Calculated properties

zeta-Ti₄N₃ (101̄7) surface by DFT-r2SCAN → surface energy per unit area 1.7 J m⁻²
Ta₈ZrHf₃Sb₃As (001) surface (Pmm2) by DFT-r2SCAN → surface energy per unit area 1.2 J m⁻²